Calculated properties

Crystal & Symmetry & Functional & Abbe number & Spread of the onset of absorption between polarisations [eV] & Electronic permittivity by independent particles & Limiting solar efficiency of a film 500 nm thick [%] & Absorption coefficient at 589 nm [per μm] \\
\hline
orthorhombic Ba₂SeO₅ & Pnma, orthorhombic & r2SCAN with independent particles and HSE06's gap & 48.9 & 0.52 & 3.51 & 0.0 & 0.00 \\
orthorhombic Ga₈GeO₁₄ & Pmc2₁, orthorhombic & r2SCAN with independent particles and HSE06's gap & 37.1 & 0.15 & 3.07 & 0.3 & 0.00 \\
Zn(N3)2 & C2 & r2SCAN with independent particles and HSE06's gap & 24.9 & 0.07 & 3.44 & 0.0 & 0.00 \\